DFT results

r2SCAN+SOC predicts that tin on the zinc site (Sn$_\text{Zn}$) in Au$_3$SrZn$_2$ (P6/mmm) (1/12 substitution) (remark: doubtful: it includes the strain energy of another functional's geometry) has a ΔE$_{sub}$ of 0.49 eV.
GGA-PBEsol predicts that silver on the gold site (Ag$_\text{Au}$) in Au$_2$Cu$_{13}$ (P$\bar{1}$) (1/4 substitution) has a ΔE$_{sub}$ of 0.40 eV.
r2SCAN+D3(BJ)-ATM predicts that Ge substituting for P (3-fold site) in Ca3Cu2Zn2P4 (P-3m1) (1 in 12) has a ΔE$_{sub}$ of 1.54 eV.
optB86b-vdW predicts that indium on the germanium site (In$_\text{Ge}$) in Fe$_5$Ge$_3$ (P6$_3$/mcm) (1/12 substitution) (remark: doubtful: it includes the strain energy of another functional's geometry) has a ΔE$_{sub}$ of 0.79 eV.
r²SCAN gives V substituting for Co in C15 NbCo2 (Fd-3m) (1 in 16) a ΔE$_{sub}$ of -0.69 eV.
GGA-PBEsol gives copper on the selenium site (Cu$_\text{Se}$) (site 1 of 2) in γ-indium monoselenide (1/14 substitution) (remark: doubtful: it includes the strain energy of another functional's geometry) a ΔE$_{sub}$ of 3.14 eV.
rMS-RPBEl gives hafnium on the tantalum site (Hf$_\text{Ta}$) (4-fold site) in B$_2$GeTa$_5$ (Fmmm) (1/20 substitution) (remark: doubtful: it includes the strain energy of another functional's geometry) a ΔE$_{sub}$ of 0.88 eV.
r²SCAN predicts that gallium on the cadmium site (Ga$_\text{Cd}$) (site 6 of 7) in Cd$_7$MgSSe$_7$ (P3m1) (1/21 substitution) has a ΔE$_{sub}$ of 1.14 eV.
rev-vdW-DF2 gives aluminum on the indium site (Al$_\text{In}$) in antiperovskite InNNi$_3$ (1/8 substitution) (remark: doubtful: it includes the strain energy of another functional's geometry) a ΔE$_{sub}$ of -0.74 eV.
HSE gives P substituting for O (next to 1 Cd and 3 Zn) in Mg2CdZnO4 (P3m1) (1 in 16) (remark: doubtful: it includes the strain energy of another functional's geometry) a ΔE$_{sub}$ of 4.58 eV.
WC gives chlorine on the oxygen site (Cl$_\text{O}$) (site 3 of 3) in lutetium pyrogermanate (Lu$_2$Ge$_2$O$_7$) (C2/m) (1/21 substitution) (remark: doubtful: it includes the strain energy of another functional's geometry) a ΔE$_{sub}$ of 3.17 eV.
PET-OMat-S (machine-learned potential) gives tin on the gallium site (Sn$_\text{Ga}$) in wurtzite gallium phosphide (1/18 substitution) a ΔE$_{sub}$ of 1.10 eV.